Computed values

[scalar-relativistic r2SCAN] single gas-phase pair of neutral Nb and Hg atoms, lowest electronic state located, positive if the negative end points away from Hg: electric dipole moment μ(r = 2.4 Å) = 0.23 D, electric dipole moment μ(r = 2.6 Å) = 0.44 D, electric dipole moment μ(r = 2.8 Å) = 0.46 D
[r2SCAN+rVV10] bare W(110), surface W atom (bonded to 10 W, and to S of the adsorbate; level with the adsorbate-free surface's top heavy atom; one of 2 alike) beside reacted SF6 (split into FS (on W) and 5 × F (on W)), coverage 0.88 per nm² (remark: other products may be lower): W-W bond length (min) = 2.66 Å, largest bonded W–W distance = 3.18 Å, W–S bond length to the adsorbate = 2.40 Å